DFT results

Formula	Space group	Method	Remark	Result
K4Pu2Br9	P-3c1	r2SCAN+U	-	nearest-neighbour bond length d(Pu–Br) 2.91 Å; nearest-neighbour bond length d(K–Br) 3.25 Å
Ba2In7Ge	P-4m2	r2SCAN	-	ρλ along the worst axis 144 ×10⁻¹⁶ Ω m²
Mn2Co3Si	Cmmm	r2SCAN	metallic, and in good metals electrons carry most of the heat	Pugh ratio (K/G) 1.70; speed of sound (longitudinal) 6.93 km/s; transverse sound velocity 3.98 km/s; average sound speed v_avg 4.42 km/s; θD 589 K; κ_min 1.7 W/(m·K)
NaBaGaS3	Pnma	r2SCAN	-	nearest-neighbour bond length d(Ga–S) 2.23 Å; nearest-neighbour bond length d(Na–S) 2.74 Å; nearest-neighbour bond length d(Ba–S) 3.18 Å
Ba2SrRhO6	C2/m	r2SCAN	-	absolute value of eQV_zz/h at the strontium nucleus 14.8 MHz; Sr NQR frequency ν_NQR (highest line) 2.40 MHz; principal EFG component Vzz at the Rh site -0.53 ×10²¹ V/m²; asymmetry parameter of the electric field gradient at Rh 0.69
YOsB2	Pnma	r2SCAN	-	Re(ε) at 633 nm 8.5; imaginary relative permittivity (2nk) at 633 nm 19
EuGaTeO6	P312	r2SCAN	-	formation energy -2.04 eV atom⁻¹
Ba2LaMnSe5	Cmc21	HSE06	-	calculated minimum direct band gap 0.77 eV